Simulation summary

Q: What does r2SCAN+U give for monoclinic Tl4Ni7(PO4)6 [Cm]?
A: The linear pressure coefficient of Eg is -6.7 meV/GPa, the calculated band gap volume deformation potential is 0.67 eV, the calculated hydrostatic deformation potential of the lowest direct gap (dE/d ln V) is 0.37 eV, the d(log moment)/d(log volume) is 0.01 and the modulus of hydrostatic compression is 99.8 GPa.

Q: What does r2SCAN give for trigonal CsSb(PO4)2 [P-3]?
A: The linear pressure coefficient of Eg is 51.4 meV/GPa, the calculated band gap volume deformation potential is -1.59 eV, the calculated hydrostatic deformation potential of the lowest direct gap (dE/d ln V) is -1.93 eV and the modulus of hydrostatic compression is 30.9 GPa.

Task: estimate the r2SCAN+rVV10 result for orthorhombic RbCuMgSe2 [Cmme].
Answer: linear pressure coefficient of Eg -85.6 meV/GPa, calculated band gap volume deformation potential 2.15 eV, calculated hydrostatic deformation potential of the lowest direct gap (dE/d ln V) 2.03 eV and modulus of hydrostatic compression 25.1 GPa

In the lab, ZnTe0.5Se0.5 (alloy, F-43m) shows a pressure slope of the gap of 76 meV/GPa.
Q: What does r2SCAN+rVV10 give for trigonal ordered ZnTe0.5Se0.5 [P3m1]?
A: The linear pressure coefficient of Eg is 34.0 meV/GPa, the calculated band gap volume deformation potential is -1.98 eV, the calculated hydrostatic deformation potential of the lowest direct gap (dE/d ln V) is -1.98 eV and the modulus of hydrostatic compression is 58.3 GPa.

Task: estimate the r2SCAN result for monoclinic strontium orthogermanate [P21/c].
Answer: linear pressure coefficient of Eg 74.2 meV/GPa, calculated band gap volume deformation potential -6.48 eV, calculated hydrostatic deformation potential of the lowest direct gap (dE/d ln V) -6.47 eV and modulus of hydrostatic compression 87.3 GPa

Task: estimate the r2SCAN+U result for rhombohedral VMoF6 [R-3].
Answer: linear pressure coefficient of Eg 13.8 meV/GPa, calculated band gap volume deformation potential -0.38 eV, calculated hydrostatic deformation potential of the lowest direct gap (dE/d ln V) 0.04 eV, d(log moment)/d(log volume) 0.01 and modulus of hydrostatic compression 27.4 GPa

Q: What does r2SCAN+rVV10 give for NaCaBr3 [R-3]?
A: The linear pressure coefficient of Eg is 119 meV/GPa, the calculated band gap volume deformation potential is -2.80 eV, the calculated hydrostatic deformation potential of the lowest direct gap (dE/d ln V) is -2.80 eV and the modulus of hydrostatic compression is 23.6 GPa.

Q: What does r2SCAN give for ZrSnO4 [C2/c]?
A: The linear pressure coefficient of Eg is 29.3 meV/GPa, the calculated band gap volume deformation potential is -5.85 eV and the modulus of hydrostatic compression is 199 GPa.

Q: What does r2SCAN+rVV10 give for orthorhombic BiCdSe2Br [Pnma]?
A: The linear pressure coefficient of Eg is 41.6 meV/GPa, the calculated band gap volume deformation potential is -1.70 eV, the calculated hydrostatic deformation potential of the lowest direct gap (dE/d ln V) is -1.70 eV and the modulus of hydrostatic compression is 40.8 GPa.

Task: estimate the r2SCAN result for CaRh2O4 [Pnma].
Answer: linear pressure coefficient of Eg 14.0 meV/GPa, calculated band gap volume deformation potential -2.82 eV, calculated hydrostatic deformation potential of the lowest direct gap (dE/d ln V) -2.71 eV and modulus of hydrostatic compression 202 GPa

Task: estimate the r2SCAN+rVV10 result for hexagonal manganese tetrathiomolybdate [P-6m2].
Answer: linear pressure coefficient of Eg -61.8 meV/GPa, calculated band gap volume deformation potential 2.17 eV, d(log moment)/d(log volume) 0.38 and modulus of hydrostatic compression 35.1 GPa

Q: What does r2SCAN+rVV10 give for orthorhombic ordered CdTe0.75S0.25 [Pmn21]?
A: The linear pressure coefficient of Eg is 62.0 meV/GPa, the calculated band gap volume deformation potential is -2.90 eV, the calculated hydrostatic deformation potential of the lowest direct gap (dE/d ln V) is -2.90 eV and the modulus of hydrostatic compression is 46.7 GPa.